TaS4 (P4/mcc) / SevenNet-l3i5 (machine-learned potential) / cell volume per atom: 19.3 Å³ per atom